low quartz (silicon(IV) oxide), Ag interstitial, charge +1, atom: Si with 4 O at 1.59 to 1.65 Å, 2.9 Å from the defect; HSE06 ΔSCF on r2SCAN geometries (remark: such values missed their lab check; the frozen core may make Si's shifts 10 to 20% too large); Si 2p core-level binding energy shift from the defect-free crystal 1.21 eV